{"formula": "Y migration in bulk fcc Rh", "xc": "r²SCAN", "remark": "this method missed its lab check", "migration energy of the substitutional yttrium–rhodium vacancy complex [eV]": 1.80}